Simulation summary

Within rev-vdW-DF2, NH adsorbed on Mo(321) precovered with 14.4 NH per nm² (1.11 nm² cell) (remark: the search may have missed a lower arrangement of the layer) is found to have a q_Bader(ads) of -0.81 e, a ΔWF on adsorption of -0.12 eV and a highest harmonic vibrational frequency of the adsorbate of 3353 1/cm.
Within r2SCAN+rVV10, SiHMe3 adsorbed on aminated monoclinic HfO2(001), with 3.8 bridging NH2 and 3.8 bridging OH per nm² (coverage 0.95 per nm², intact) (remark: the surface is metastable, as it has a lower form) is found to have a total Bader charge summed over the adsorbate atoms, net of nuclear charge of 0.03 e and an adsorption-induced vacuum level shift of -0.39 eV.
Within rev-vdW-DF2, atomic O adsorbed on Si/Ti-terminated C54-TiSi2(131) (axes a < b < c) is found to have a q_Bader(ads) of -1.45 e, a work function change upon adsorption at one adsorbate per 1.11 nm² of 0.04 eV and a highest harmonic vibrational frequency of the adsorbate of 567 1/cm.
Within rev-vdW-DF2, chd adsorbed on Ru(0001) precovered with 11.8 H per nm² (1.02 nm² cell, chd: 1,3-cyclohexadiene) is found to have a q_Bader(ads) of -0.29 e, a ΔWF on adsorption of -0.83 eV and a highest harmonic vibrational frequency of the adsorbate of 3007 1/cm.
Within rev-vdW-DF2, MoOCl4 on the Si-terminated (110) surface of Mo3Si precovered with 7.4 Cl/nm² (in-plane cell area 1.35 nm²) (remark: the layer rearranges into a higher form than its reference, and a lower one may exist) is found to have a q_Bader(ads) of -0.61 e, a ΔWF on adsorption of 0.47 eV and a highest harmonic vibrational frequency of the adsorbate of 1018 1/cm.
surface-bound Al(CH3CH(CH2)CH3)F on the (100) facet of NiAl terminated by aluminum atoms was studied in rev-vdW-DF2, where its q_Bader(ads) equals -0.53 e, its work function change upon adsorption at one adsorbate per 1.0 nm² equals -0.01 eV and its highest harmonic vibrational frequency of the adsorbate equals 2998 1/cm.
Within rev-vdW-DF2, adsorbed O atom on Ir(100) is found to have a q_Bader(ads) of -0.73 e, a work function change upon adsorption at one adsorbate per 1.19 nm² of 0.07 eV and a highest harmonic vibrational frequency of the adsorbate of 526 1/cm.
Within r2SCAN+rVV10, SiMe3Cl adsorbed on hydroxylated α-Al2O3(0001), with 5.1 terminal OH and 5.1 bridging OH per nm² (coverage 0.73 × 10¹⁴ cm⁻², molecular state) (remark: at best metastable, as a reacted form is lower in r2SCAN+rVV10) is found to have a total Bader charge summed over the adsorbate atoms, net of nuclear charge of 0.02 e and an adsorption-induced vacuum level shift of -0.36 eV.